Calculated properties

## tetragonal C1 Nb1 V1 (I-42d, No. 122)
HSE06 results
theoretical Eg: 0.0 eV

## orthorhombic Au1 Ba2 Cu1 (Amm2, No. 38), on the lattice of Ca2AuCu
HSE06 results
theoretical Eg: 0.0 eV

## Nb2GaC MAX phase (P63/mmc, No. 194), +1.5% biaxial strain in the (0001) plane, other dimensions held
r2SCAN+D3(BJ)-ATM+SOC results
theoretical Eg: 0.0 eV

## tetragonal O4 Pb3 Sr1 (I4mm, No. 107)
HSE06 results
theoretical Eg: 2.7 eV

## Sr2Zn2BiSbF2 (P4mm), on the lattice of Ba2Zn2BiSbF2
r2SCAN results
theoretical Eg: 0.0 eV

## normal spinel Mg2TiO4 (Fd-3m)
DD-r2SCANH results
theoretical Eg: 7.7 eV

## orthorhombic Cd1 Mg2 S2 Se2 Zn1 (Amm2, No. 38)
PBEsol results
theoretical Eg: 1.7 eV

## trigonal Co2 Cu1 Ta3 (P-3m1, No. 164)
HSE06 results
theoretical Eg: 0.0 eV

## orthorhombic Cs1 Sc1 Te2 (Ama2, No. 40)
LDA results
theoretical Eg: 1.4 eV

## cubic As1 C1 La3 (Pm-3m, No. 221)
r2SCAN results
theoretical Eg: 0.0 eV

## ZrTa2GaC2 (P63mc)
HSE06 results
theoretical Eg: 0.0 eV

## tetragonal Ni1 Pt2 Ru3 (P4/mmm, No. 123), +0.75% biaxial strain in the (100) plane
PBEsol results
theoretical Eg: 0.0 eV

## tetragonal Pt4 Ti3 (I4/mmm, No. 139)
HSEsol results
theoretical Eg: 0.0 eV

## chalcopyrite AgGaS2 (I-42d, No. 122), -4.5% biaxial strain in the (001) plane, other dimensions held
DD-r2SCANH results
theoretical Eg: 2.9 eV
experiment: unstrained AgGaS2 (I-42d): band gap = 2.7 eV (300 K, thermal gap)

## rhombohedral Al4 Co1 Cu1 (R-3m, No. 166)
HSE06 results
theoretical Eg: 0.0 eV

## hexagonal Ge1 Ni1 Ti1 (P-6m2, No. 187), on the lattice of TiIrGe
r2SCAN results
theoretical Eg: 0.0 eV